Simulation summary

Rb3WO4F (No. 140)
functional: r²SCAN
net spin moment: 0.00 μB/atom

Tl2ZnSe4 (No. 1)
functional: vdW-DF-cx
net spin moment: 0.00 μB/atom